Calculated properties

crystal	case	theory	remark	¹⁷O NMR quadrupolar coupling parameter C_Q [MHz]
a-In–Ga–Zn–O with cation ratio In:Ga:Zn = 1:2:1	O atom (bonded to 1 In, 1 Ga and 1 Zn; 2.55 Å from the defect) at an O vacancy holding one H (charge -1; as H on metal; the missing O was bonded to 3 Ga; nearest metals In at 1.6 Å, Zn at 1.7 Å, In at 2.6 Å, Ga at 2.7 Å and Zn at 3.9 Å)	LAK on r2SCAN geometries	such values missed their lab check; a learned potential made the glass; metals trap two of the electrons, and in HSE06 such forms are almost never as stable as charge +1; the sign means little, as η is near 1	4.85
a-In–Ga–Zn–O with cation ratio In:Ga:Zn = 2:1:1	O atom (bonded to 2 In and 2 Zn; 3.64 Å from the defect) at interstitial H (charge -1; as a hydroxyl; nearest metals Zn at 2.5 Å, Ga at 2.8 Å, In at 2.8 Å, In at 3.0 Å and In at 3.0 Å)	LAK on r2SCAN geometries	such values missed their lab check; a learned potential made the glass; it may ionize in a larger cell; metals trap two of the electrons, and in HSE06 such forms are almost never as stable as charge +1	-1.68
a-In–Ga–Zn–O with cation ratio In:Ga:Zn = 1:3:2	O atom (bonded to 2 Ga and 2 Zn; 3.20 Å from the defect) at an O vacancy holding one H (charge +1; as H on metal; the missing O was bonded to 3 Ga and 1 Zn; nearest metals Ga at 1.8 Å, Ga at 2.2 Å, Ga at 2.3 Å, Zn at 2.3 Å and Ga at 2.9 Å)	LAK on r2SCAN geometries	such values missed their lab check; a learned potential made the glass	-1.96
amorphous In-Ga-Zn oxide (In:Ga:Zn = 3:1:1)	O atom (bonded to 3 In and 1 Ga at 1.84 to 2.35 Å), defect-free, quenched sample 2	LAK on r2SCAN geometries	such values missed their lab check; a learned potential made the glass; the sign means little, as η is near 1	1.53